DFT results

When the (110) facet of MgHf₄N₅ [I4/m] (10.0 Å film) is calculated with r²SCAN+D3(BJ)-ATM (remark: doubtful: it includes the strain energy of another functional's geometry), the surface energy is 2.80 J/m2.

When YFe₄Ni₈ [C2/m] is calculated with r2SCAN, the lattice constant a is 9.525 Å, the lattice constant b is 8.290 Å and the lattice constant c is 4.691 Å.